First-principles data

- unsupported (110) nanosheet comprising 12 cationic layers of orthorhombic Pca21-ZrO$_{2}$, c as the polar axis, unpassivated: r2SCAN+rVV10 (remark: not checked against measurements) average bond length in cation layer 1 from the surface (averaged over both surfaces) 2.075 angstrom, average bond length in cation layer 2 from the surface (averaged over both surfaces) 2.143 angstrom, average bond length in cation layer 3 from the surface (averaged over both surfaces) 2.144 angstrom, average bond length in cation layer 4 from the surface (averaged over both surfaces) 2.148 angstrom, average bond length in cation layer 5 from the surface (averaged over both surfaces) 2.148 angstrom, average bond length in cation layer 6 from the surface (averaged over both surfaces) 2.148 angstrom
- unsupported (100) nanosheet comprising 2 cationic layers of orthorhombic Pca21-HfO$_{2}$, polar axis ∥ c, uncapped, with in-plane lattice relaxation, areas quoted as cut: r2SCAN+rVV10 (remark: not checked against measurements; the film left that phase as it relaxed, and what it became depends on the search) average bond length in cation layer 1 from the surface (averaged over both surfaces) 2.043 angstrom
- t-Hf$_{0.5}$Zr$_{0.5}$O$_{2}$ (110) slab in vacuum (P42/nmc, 6 cation layers), indices defined for lattice constants 3.6, 3.6, 5.2 Å, hafnium and zirconium occupying alternate planes, double-sided adsorption with 1 H$_{2}$O per side in a 26 Å² cell: r2SCAN+rVV10 (remark: not checked against measurements; it may have no barrier to the lower form; only metastable) average bond length in cation layer 1 from the surface (averaged over both surfaces) 2.123 angstrom, average bond length in cation layer 2 from the surface (averaged over both surfaces) 2.158 angstrom, average bond length in cation layer 3 from the surface (averaged over both surfaces) 2.141 angstrom